{"compound": "RbFeMo2O8 (rubidium iron molybdate)", "space_group": "P-3m1", "method": "B3LYP", "volume [Å³/atom]": 18.7}